formula, symmetry, functional, remark, energy of mixing from BaSnF6 and SrSnF6 in the R-3m structure [meV/atom]
rhombohedral BaSrSn2F12, "R-3m, No. 166", mBEEF, doubtful: the cell and its end members may not have kept one structure, -0.341